transition-state theory on r2SCAN+rVV10 predicts that the etch step (*O)3Si(OH) + HF(g) + H2O(g) → (*O)2SiF(OH) + *OH + H2O(g) (HF breaking the Si-O back bond, with H2O as the proton's relay) on amorphous SiO₂ surface bearing 4.1 OH per square nanometre (initial first coordination shell of one Si: four O neighbors at 1.60, 1.63, 1.64, 1.64 Å, in-plane cell area 1.45 nm²) (remark: this method missed its lab check on barriers; a higher saddle may lie on the way; one patch of a glass that a learned potential made; one site of one small amorphous model; the products lie above the transition state; the surface is metastable, as it has a lower form) has a base-10 logarithm of the forward rate constant in s⁻¹ at 25 °C, with the adsorbed state as the initial state of -5.1, a base-10 logarithm of the forward rate constant in s⁻¹ at 250 °C, with the adsorbed state as the initial state of 2.5 and a base-10 logarithm of the forward rate constant in s⁻¹ at 600 °C, with the adsorbed state as the initial state of 6.5.
transition-state theory on HSE06-D3(BJ)//r2SCAN+rVV10 with a ωB97M-V cluster correction gives the etch step (*N)2(*NH)Si(CH3) + HF(g) + H2O(g) → (*N)2SiF(CH3)···*NH2 + H2O(g) (HF adding across the Si-N back bond (to *NH), with H2O as the proton's relay) on β-Si₃N₄(0001) slab capped with 6.0 NH₂/nm² and 6.0 NH/nm² (1.50 nm² slab model) (remark: r2SCAN+rVV10 missed its lab check on barriers; a proton is already shared or passed in the adsorbed state; the products lie above the transition state) a log10 of the forward rate constant (s⁻¹) at 25 °C, starting from the adsorbed reactant of -10.3, a log10 of the forward rate constant (s⁻¹) at 250 °C, starting from the adsorbed reactant of -0.9 and a log10 of the forward rate constant (s⁻¹) at 600 °C, starting from the adsorbed reactant of 4.1.
transition-state theory on HSE06-D3(BJ)//r2SCAN+rVV10 predicts that the reaction Ge2H5* → GeH2* + GeH3* (decomposition of an adsorbed fragment; the group's GeH3 moves to a surface Ge atom that is three or more bonds from its site, and its Ge atom bonds to a surface Ge atom that is bonded to its site) at the two atoms of one dimer (Ge-Ge2H5 and Ge-H) on otherwise clean Si(001)-(2×1) with a Ge top layer (lateral cell area of 2.36 nm²) (remark: r2SCAN+rVV10 missed its lab check on barriers; a lower path may exist; other bonds change too; the reference surface relaxed to a lower form) has a log10 of the rate coefficient for crossing the barrier, in s⁻¹, at 400 °C of -3.9, a log10 of the rate coefficient for crossing the barrier, in s⁻¹, at 600 °C of 0.2, a log10 of the rate coefficient for crossing the barrier, in s⁻¹, at 800 °C of 2.8 and a log10 of the rate coefficient for crossing the barrier, in s⁻¹, at 1000 °C of 4.6.
transition-state theory on HSE06-D3(BJ)//r2SCAN+rVV10 with a CCSD(T) cluster correction predicts that the reaction F* + H* → HF(g) (recombinative desorption) at two bonded surface atoms (Ge-F and Ge-H) on otherwise H-covered Ge(110) (1.36 nm² cell) (remark: r2SCAN+rVV10 missed its lab check on barriers) has a log10 of the rate coefficient for crossing the barrier, in s⁻¹, at 300 °C of -6.7, a log10 of the rate coefficient for crossing the barrier, in s⁻¹, at 400 °C of -3.7 and a log10 of the rate coefficient for crossing the barrier, in s⁻¹, at 500 °C of -1.5.
transition-state theory on HSE06-D3(BJ)//r2SCAN+rVV10 predicts that the reaction In(CH3)2* + H* → InCH3* + CH4(g) (elimination from an adsorbed fragment; the group's CH3 leaves with the other site's H) at two bonded surface atoms (Ga-H and N-In(CH3)2) on GaN (10-10) surface, otherwise clean (lateral cell area of 1.32 nm²) (remark: not checked against measurements; the surface rearranged as it relaxed) has a log10 of the rate coefficient for crossing the barrier, in s⁻¹, at 700 °C of 0.4, a log10 of the rate coefficient for crossing the barrier, in s⁻¹, at 900 °C of 2.6 and a log10 of the rate coefficient for crossing the barrier, in s⁻¹, at 1100 °C of 4.2.
transition-state theory on r2SCAN+rVV10 predicts that the reaction Si2Cl6(g) → Si2Cl5* + Cl* (dissociative adsorption; Si2Cl5 goes to the Si rest atom and Cl to the Si adatom) at an adatom and the nearest rest atom (bare Si and bare Si) on clean Si(111)-(2×2) with adatoms (lateral cell area of 1.54 nm²) (remark: this method missed its lab check on barriers) has a base-10 logarithm of the rate constant (s⁻¹) at 800 °C, with the adsorbed state as the initial state of 10.7 and a base-10 logarithm of the rate constant (s⁻¹) at 1000 °C, with the adsorbed state as the initial state of 10.9.
transition-state theory on r2SCAN+rVV10 gives the reaction O-H* + Zr(NMe2)4 → O-Zr(NMe2)3* + HNMe2 (first ligand exchange) on chlorinated α-Al2O3(0001), with 5.1 terminal Cl and 5.1 bridging OH per nm² (1.37 nm² cell) (remark: this method missed its lab check on barriers; a higher saddle may lie on the way; a lower path may exist) a log10 k_int (k_int in s⁻¹, from an intermediate) at 100 °C of -34.9, a log10 k_int (k_int in s⁻¹, from an intermediate) at 200 °C of -24.8, a log10 k_int (k_int in s⁻¹, from an intermediate) at 300 °C of -18.2 and a log10 k_int (k_int in s⁻¹, from an intermediate) at 400 °C of -13.6.